Calculated properties

## Ba2ScNaO4 in P4/mmm
r2SCAN meta-GGA results
remark: doubtful
ε_s: 26.9

## tetragonal Ca3AsClBr2 in No. 123
r2SCAN meta-GGA results
ε_s: 10.2

## Ta2O5 in C2/m, -1% biaxial strain in the (100) plane
GGA-PBEsol results
ε_s: 17.9
experimental value: unstrained Ta2O5 (phase not stated): static permittivity = 25 (298 K, approximate)

## zinc-blende cadmium sulfide
r2SCAN+D4 results
ε_s: 8.9
experimental value: CdS (hexagonal, P63mc): static permittivity = 9.1 (298 K)

## trigonal Rb6Te2SeS in No. 143
r2SCAN meta-GGA results
ε_s: 6.8

## rhombohedral RbBrF2 in No. 166, -1.5% (0001) biaxial strain
r2SCAN+D3(BJ) results
ε_s: 4.9

## monoclinic ScSO in No. 8
r2SCAN meta-GGA results
ε_s: 18.3

## trigonal LaPtSbO6 in No. 149, (0001)-plane biaxial strain: +1.6%, cell clamped out of plane
r2SCAN meta-GGA results
ε_s: 14.3

## tetragonal K2CdGeSe4 in No. 121
r2SCAN+D3(BJ) results
ε_s: 8.6

## monoclinic BaSrMgB2O6 in No. 8
r2SCAN meta-GGA results
ε_s: 11.2

## orthorhombic Na2TiSe3 (sodium titanium selenide) in No. 44
GGA-PBEsol results
ε_s: 7.5

## rhombohedral KAlSbH in No. 160
PBEsol+D4 results
ε_s: 9.9

## TlHF2 in R-3m, +0.5% uniaxial strain along [0001]
GGA-PBEsol results
remark: doubtful: two programs disagree under PBEsol
ε_s: 14.8

## rhombohedral ordered Rb0.5Cs0.5Br in No. 166
r2SCAN meta-GGA results
ε_s: 5.0

## cubic ordered Mg0.25Zn0.75Se in No. 215
GGA-PBEsol results
ε_s: 9.5

## monoclinic Ba4Tl3InSb4 (barium thallium indium antimonide) in No. 8
r2SCAN meta-GGA results
remark: doubtful
ε_s: 16.9

## monoclinic gallium niobate in No. 12
GGA-PBEsol results
ε_s: 15.8

## orthorhombic KNaCa2I2Br4 in No. 38
r2SCAN meta-GGA results
ε_s: 8.0

## CsHF in C2/m
r2SCAN meta-GGA results
remark: doubtful
ε_s: 5.6

## monoclinic Ag2Al2SSe3 in No. 5, +2.4% uniaxial deformation along [100]
r2SCAN meta-GGA results
ε_s: 8.4

## monoclinic CsK3Au2Bi2 intermetallic in No. 6
r2SCAN meta-GGA results
remark: doubtful
ε_s: 13.7

## orthorhombic ScZnRhO4 (scandium zinc rhodium oxide) in No. 74, +0.75% (100) biaxial strain
r2SCAN meta-GGA results
remark: doubtful
ε_s: 13.4

## trigonal CsRbTeF6 in No. 143, +0.5% (0001) biaxial strain
GGA-PBEsol results
ε_s: 9.5

## w-BN in P63mc, +2.25% shear strain between [1-100] and [11-20]
r2SCAN meta-GGA results
ε_s: 6.9
experimental value: unstrained BN (phase not stated): static permittivity = 7.1

## tetragonal Cs2CaBr2I2 in No. 139
r2SCAN meta-GGA results
ε_s: 6.5

## Al2ZnSnN4 in Pm
GGA-PBEsol results
remark: doubtful
ε_s: 10.7

## rhombohedral SrB2PtO6 in No. 148, +3% (11-20) biaxial strain
GGA-PBEsol results
ε_s: 9.3

## KLiPtF6 in P312
GGA-PBEsol results
ε_s: 4.7

## trigonal CsRbTeSe in No. 156
GGA-PBEsol results
remark: doubtful
ε_s: 6.7

## cubic SrCaSc4O8 (strontium calcium scandium oxide) in No. 216
GGA-PBEsol results
ε_s: 19.1

## AlGaSb2O8 in P2, +1% biaxial strain in the (001) plane
GGA-PBEsol results
ε_s: 13.0

## monoclinic Ba2BiSbO2Te3 in No. 8
r2SCAN meta-GGA results
remark: doubtful
ε_s: 62.7